Simulation summary

[PBE] orthorhombic chromium monoboride, (130) surface, no spin: surface energy γ = 3.17 J m⁻²
[HSE06] Ca4Bi2Te in I-42d: theoretical E_g (direct) = 1.74 eV
[r2SCAN+rVV10] LiOH (lithium hydroxide) in P-3m1, no. 164, (01-13) surface: surface energy γ = 0.27 J m⁻²
[TASK] Cd1 Cl4 Li2 in Cmmm, no. 65: theoretical direct–fundamental bandgap difference (TASK) = 0.04 eV
[TASK] Ga2 In2 O7 Zn1 in P6_3mc, no. 186: theoretical direct–fundamental bandgap difference (TASK) = 0.00 eV
[r2SCAN+rVV10] B3 N3 S1 Tl2 in P321, no. 150: enthalpy of formation = -1.04 eV atom⁻¹
[PBE (216 sites) and PyCCE] negatively charged NV center in 3C-SiC with a ¹³C abundance of 1.1% and a ²⁹Si abundance of 4.7%: nuclear-spin memory qubits per defect center = 0.684, Ramsey decay time = 0.570 µs, T_2 (Hahn echo) = 1.39 ms
[rev-vdW-DF2] ThNI in P4/nmm: theoretical band gap = 2.59 eV
[PBEsol] BN: monolayer hexagonal BN with 3 Si added, structure e5ae1c: ΔE vs. initial structure = -0.95 eV
[r2SCAN] antifluorite potassium sulfide: enthalpy of formation = -1.26 eV atom⁻¹; vs measured: formation enthalpy -92 kcal/mol
[r2SCAN] double perovskite barium gadolinium niobate in I4/m, no. 87, V_{O} (q = 0), O-rich: formation enthalpy = 6.53 eV
[r2SCAN+rVV10] ZrSiS (zirconium silicon sulfide) in P4/nmm, no. 129: total magnetic moment per atom = 0.00 μB/atom